## cubic boron arsenide (F$\bar{4}$3m, cubic)
an independent-particle absorption spectrum (r²SCAN, shifted to G0W0's gap) results
remark: by direct transitions alone, 2.24 eV above the indirect gap
optical absorption edge taken at α = 1 μm⁻¹: 4.30 eV

## Tl$_4$BaSe$_7$ (Pmn2$_1$, orthorhombic)
an independent-particle absorption spectrum (r²SCAN+rVV10, shifted to HSE06's gap) results
remark: by direct transitions alone, 0.16 eV above the indirect gap
optical absorption edge taken at α = 1 μm⁻¹: 1.15 eV

## Zn$_4$Sn$_2$SeS$_3$Cl$_8$ (Pm, monoclinic)
r²SCAN+rVV10 with independent particles and HSE06's gap, where absorption reaches 1 per μm results
remark: by direct transitions alone, 0.62 eV above the indirect gap
optical absorption edge taken at α = 1 μm⁻¹: 2.73 eV

## GaSe (P-3m1)
r²SCAN with independent particles and HSE06's gap, where absorption reaches 1 per μm results
optical absorption edge taken at α = 1 μm⁻¹: 1.77 eV